The reaction O-H* + MoO2Cl2 → O-MoO2Cl* + HCl at a full inhibitor layer of phenylphosphonic acid (bound by PhPO3H2 + OH* → PC6H6O3* + H2O; 3.4 per nm²) on OH-terminated amorphous SiO$_2$ (4.1 OH nm⁻²) (in-plane cell area 1.45 nm²) was studied in ωB97M-V//r²SCAN+rVV10 (remark: not checked against measurements; a higher saddle may lie on the way; a surface atom is drawn up, over an unknown barrier; an unconfirmed saddle; one patch of a glass that a learned potential made; the slab has a lower form), where its E$_{TS}$ relative to the separated reactants equals 1.08 eV and its E$_a$ from the adsorbed state equals 2.34 eV.
The reaction Hf(NMe2)4 → C8H23HfN4* + H* (by C-H scission; Hf(NMe2)4 = tetrakis(dimethylamido)hafnium) at a full inhibitor layer of butanethiol (bound by BuSH → C4H9S* + ½ H2; 6.1 per nm²) on bare W(110) slab (in-plane cell area 1.48 nm²) was studied in optB88-vdW//r²SCAN+rVV10 (remark: not checked against measurements; from a constrained structure, not a true saddle), where its E$_{TS}$ relative to the separated reactants equals 6.67 eV, its E$_a$ from the adsorbed state equals 7.34 eV and its transition-state destabilization by the inhibitor (positive if raised), inhibited minus uninhibited surface at their respective best sites equals 9.59 eV.